crystal	space group	method	maximum phonon wavenumber [cm^-1]	frequency of the highest longitudinal optical (LO) mode at the Γ point [cm^-1]	phonon band center [cm^-1]	Debye temperature θD from the average phonon frequency [K]	largest gap in the phonon spectrum [cm^-1]	E_ZPE [meV per atom]
Ca2InMnO5	P21	r2SCAN+U	682	678	314	603	0	58.4